Computed values

r2SCAN gives InScGaY₂N₅ in Cm (remark: without LO-TO splitting) a highest phonon wavenumber at q = 0 (without LO–TO splitting) of 630 cm-1.
PET-MAD-S 1.6 (machine-learned potential) predicts that B2 rhodium aluminide (remark: without LO-TO splitting) has a highest phonon wavenumber at q = 0 (without LO–TO splitting) of 284 cm-1.
PET-MAD-S 1.6 (machine-learned potential) gives CuTl3P2Te2 in P-4m2 (remark: without LO-TO splitting) a highest phonon wavenumber at q = 0 (without LO–TO splitting) of 270 cm-1.
PET-MAD-S 1.6 (machine-learned potential) gives Mg3Pd4Zn2 in P-3m1 (remark: without LO-TO splitting) a highest phonon wavenumber at q = 0 (without LO–TO splitting) of 320 cm-1.
r2SCAN predicts that MgLaAg₂Al in I4̄m2 (remark: without LO-TO splitting) has a highest phonon wavenumber at q = 0 (without LO–TO splitting) of 259 cm-1.
LDA gives MgRh₂Al in P4/mmm (remark: without LO-TO splitting) a highest phonon wavenumber at q = 0 (without LO–TO splitting) of 361 cm-1.
r2SCAN gives Ba₄BiAsO₈ in Cmmm (-0.75% uniaxial strain along [100]) (remark: without LO-TO splitting) a highest phonon wavenumber at q = 0 (without LO–TO splitting) of 674 cm-1.
PBEsol gives CsMg₄P₂As in P4/mmm (remark: without LO-TO splitting) a highest phonon wavenumber at q = 0 (without LO–TO splitting) of 345 cm-1.
MACE-MPA-0+D3(BJ) (machine-learned potential) gives BaSr₂NiO₄ in C2/c (remark: without LO-TO splitting) a highest phonon wavenumber at q = 0 (without LO–TO splitting) of 523 cm-1.
PET-OMAD-S (machine-learned potential) gives ordered Ge₀.₇₅Si₀.₂₅ in R3m (remark: without LO-TO splitting) a highest phonon wavenumber at q = 0 (without LO–TO splitting) of 387 cm-1.
r2SCAN gives Ta₂N (ditantalum nitride) in P3̄1m (remark: without LO-TO splitting) a highest phonon wavenumber at q = 0 (without LO–TO splitting) of 617 cm-1.
AM05 gives YGaN2 in P-4m2 (remark: without LO-TO splitting) a highest phonon wavenumber at q = 0 (without LO–TO splitting) of 597 cm-1.
r2SCAN gives NiSiO3 in R-3 (-0.75% uniaxial strain along [0001]) (remark: without LO-TO splitting) a highest phonon wavenumber at q = 0 (without LO–TO splitting) of 795 cm-1.
PBEsol predicts that NaGdSe₂ in R3̄m (-2.4% biaxial strain in the (0001) plane) (remark: without LO-TO splitting) has a highest phonon wavenumber at q = 0 (without LO–TO splitting) of 190 cm-1.
HSE06 predicts that TaTiNb₄Si₄ in P4/m (+1% biaxial strain in the (001) plane) (remark: without LO-TO splitting) has a highest phonon wavenumber at q = 0 (without LO–TO splitting) of 479 cm-1.
GFN1-xTB (tight binding) gives ordered Ta₀.₂₅Nb₀.₇₅S₂ in C2/m (remark: without LO-TO splitting) a highest phonon wavenumber at q = 0 (without LO–TO splitting) of 360 cm-1.